First-principles data

PtCu22Au4 (F-43m) | r²SCAN | net magnetization 0.00 μB per atom
GeRuO4 (P21/c) | r²SCAN | highest magnetic moment on any atom 0.99 μB | saturation magnetization 0.00 T | lowest energy among non-FM spin configurations, referenced to FM -185.2 meV per magnetic atom
SiSeBr2 (Pna21) | diffusion Monte Carlo on cohesion (with LDA's fixed nodes, against r2SCAN) | DMC correction to the cohesive energy 0.08 eV atom⁻¹
HfGeAs2 (P21/m) | r2SCAN+rVV10 | atomic volume 19.5 Å3/atom
MoFe3Au3ZnSn (P3m1) | r²SCAN | calculated bandgap energy 0.00 eV
ScAg3GaBi3 (P63/mmc) | r2SCAN+rVV10 | calculated bandgap energy 0.00 eV
CuNiFeKrS4 (P-3) | r2SCAN+rVV10 | net magnetization 0.28 μB per atom
Mn3Pd(001) slab (Pmmn) | r²SCAN | work function Φ 4.34 eV
Ru5B2 (P63/mmc) | r²SCAN | atomic volume 11.6 Å3/atom
NiZn2As2Br2 (P-3m1) | r2SCAN+rVV10 (remark: the magnetic order is undecided) | highest magnetic moment on any atom 0.20 μB | saturation magnetization 0.00 T | abs((N_↑ − N_↓)/(N_↑ + N_↓)) at EF 0.00 % | lowest energy among non-FM spin configurations, referenced to FM -1.3 meV per magnetic atom
Y2ZnGeO6 (C2) | r²SCAN | net magnetization 0.00 μB per atom
Sr2RuIO6 (P-1) | r²SCAN | highest magnetic moment on any atom 1.42 μB | saturation magnetization 0.00 T | lowest energy among non-FM spin configurations, referenced to FM -62 meV per magnetic atom
ZnCoO2 (Pmn21) | r2SCAN+U | energy gain ΔE of the spin-spiral (SS) state vs. the lowest collinear state 0.0 meV per magnetic atom | spin-spiral rotation angle per unit length 0 ° per nm | canting angle from collinear alignment of the spin spiral's closest spins that rotate relative to each other 0.00 deg
Cu3GaO3 (P1) | r²SCAN | highest magnetic moment on any atom 0.58 μB | saturation magnetization 0.02 T | abs((N_↑ − N_↓)/(N_↑ + N_↓)) at EF 18 % | lowest energy among non-FM spin configurations, referenced to FM -55 meV per magnetic atom
Mo2MnB4(015) slab (Immm) | r²SCAN | work function Φ 4.85 eV
spinel ZnCr2S4 | HSE06 fit to orders, Monte Carlo | Curie point from an HSE06 fit to magnetic orderings 49 K